GeNa$_{4}$O$_{6}$Si [Cm], (2,2) superlattice | hybrid DFT (HSE06) | atomic volume 13 Å³/atom